Computed values

| compound | system | method | deformation energy of the sheet [eV] |
|---|---|---|---|
| lone rhenium atom on a free-standing one-layer InSe membrane with one missing Se atom in the top face | saddle-point geometry for through-sheet diffusion | r2SCAN+rVV10 | 5.78 |